Calculated properties

strontium molybdate (SrMoO<sub>4</sub>) (P2<sub>1</sub>/m) | DFT-HSE06 | mean Sr–neighbor distance (9 nearest neighbors) 2.735 Å